DFT-PBEsol run on vacancy-ordered double perovskite Cs2TeCl6 finished: formation energy per atom = -1.39 eV per atom
DFT-HSE06 run on Lu8CNO6 (Fm-3m) finished: formation energy per atom = -2.42 eV per atom
DFT-HSE06 run on rhombohedral Ga5 In1 P6 (R3), Si_In, 1 out of 4 (remark: doubtful) finished: substitution energy = 1.45 eV
GFN1-xTB (tight binding) run on monoclinic ordered Si0.5Ge0.375Sn0.125 (Cm) finished: volume = 23.9 A^3/atom
DFT-r2SCAN run on α-Ti3C2Si, S_C, 1 out of 16 finished: density of states N(E) averaged over approximately E_F ± 0.4 eV = 0.329 states/eV per atom
r2SCAN+SOC run on tetragonal La8 Sb5 Si1 (I-4), N_i[0], pure-element reservoirs, 28-atom supercell (remark: doubtful: it includes the strain energy of another functional's geometry) finished: ΔE_f = -1.90 eV
HISS run on Nb5Ru (P4/mmm), (110) surface, 9.1 Å film (remark: doubtful: it includes the strain energy of another functional's geometry) finished: γ_surf = 2.68 J m-2
DFT-PBEsol run on monoclinic Ni4 W1 (C2/m), Pt_Ni, 1 out of 24 finished: density of states N(E) averaged over approximately E_F ± 0.4 eV = 1.006 states/eV per atom
DFT-PBEsol run on C1 Mg1 N2, slab model of the (11-20) surface, thickness ≈ 8 Å, Ba substituted for the outermost Mg finished: ionisation energy = 2.68 eV
DFT-HSE06 run on tetragonal In1 Mg1 Pt1 (I4mm), (100)-oriented surface, 5.2 Å thick film (remark: doubtful: it includes the strain energy of another functional's geometry) finished: γ_surf = 1.27 J m-2
PET-MAD-S 1.6 (machine-learned potential) run on vysotskite (PdS) (P42/m) finished: formation energy per atom = -0.49 eV per atom; vs measured: formation enthalpy -75 kJ/mol
HLE17 run on orthorhombic ordered Cs0.5K0.5C (Pnma), (010)-oriented surface, 11.7 Å thick film finished: electron affinity = 1.06 eV